Calculated properties

Calculations on monolayer MoSeS stacked on monolayer WTeS with r2SCAN+rVV10 yield an interlayer binding energy per unit area of 17.7 meV/Å², an interlayer separation of 3.35 Å and an interface dipole of 0.0231 eV.